First-principles data

Crystal & Symmetry & Theory & Remark & Energy of formation [eV/atom] \\
\hline
Ir$_{3}$NiGa$_{2}$ & P$\bar{3}$m1 & RPA@PBEsol & doubtful: it includes the strain energy of another functional's geometry & -0.29 \\
La$_{8}$P$_{2}$Te$_{4}$SeS & C2/m & BEEF-vdW & - & -1.76 \\
Ga$_{3}$Al$_{2}$P$_{4}$Sb & R3m & hybrid DFT (HSE06) & doubtful: it includes the strain energy of another functional's geometry & -0.49 \\
Ti$_{2}$MoPt & P4/mmm & DFT (LDA) & - & -0.64 \\
SnPt$_{2}$MoS$_{8}$ & P2/m & rev-vdW-DF2 & - & -0.48 \\
Co$_{3}$Ge & P6$_{3}$/mmc & DFT-PBEsol & - & -0.11 \\
Zr6W & R-3 & DFT (r2SCAN) & - & 0.10 \\
CrWPt6 & P-6m2 & r2SCAN-L & - & -0.21 \\
VMoTaO$_{6}$ & P4$_{2}$nm & LAK & not the ground state; doubtful: it includes the strain energy of another functional's geometry & -2.62 \\
Cd$_{4}$MnSe$_{4}$Te & I$\bar{4}$ & DFT-PBEsol & - & -0.46 \\
SbGa$_{3}$Se$_{6}$ & P2$_{1}$/m & rev-vdW-DF2 & - & -0.40 \\
ordered In$_{0.5}$Al$_{0.5}$Te & I$\bar{4}$2d & DFT-PBEsol & - & -0.24 \\
CoAu$_{2}$In$_{2}$ & P3m1 & DFT (r2SCAN) & - & -0.03 \\
HfZrVS$_{6}$ & R3 & rVV10 & - & -1.40 \\
CoPtPdCu & F$\bar{4}$3m & hybrid DFT (HSE06) & - & -0.30 \\
Ag2CuPS4 & I-42m & DFT (r2SCAN) & - & -0.27 \\